Calculated properties

[r2SCAN with independent particles and HSE06's gap, where absorption reaches 1 per μm] LiSi₃BO₈ (P1), gap: HSE06, wavelength: 589, thickness: 500 (remark: 0.96 eV above the gap): E(α = 1 μm⁻¹) = 8.70 eV
[r2SCAN with independent particles and HSE06's gap, where absorption reaches 1 per μm] Nb9O21(AsO4) (I-4), gap: HSE06, wavelength: 589, thickness: 500 (remark: by direct transitions alone, 0.53 eV above the indirect gap): E(α = 1 μm⁻¹) = 4.26 eV
[r2SCAN with independent particles and HSE06's gap, where absorption reaches 1 per μm] G-type La₂Si₂O₇, gap: HSE06, wavelength: 265, thickness: 500 (remark: by direct transitions alone, 0.12 eV above the indirect gap): E(α = 1 μm⁻¹) = 7.06 eV
[r2SCAN with independent particles and G0W0's gap, where absorption reaches 1 per μm] ScLiGeS₄ (Pnma), gap: G0W0, wavelength: 589, thickness: 500: E(α = 1 μm⁻¹) = 3.55 eV
[r2SCAN with independent particles and HSE06's gap, where absorption reaches 1 per μm] Na8CeZr3O12 (C2), gap: HSE06, wavelength: 589, thickness: 500 (remark: 0.33 eV above the gap): E(α = 1 μm⁻¹) = 5.07 eV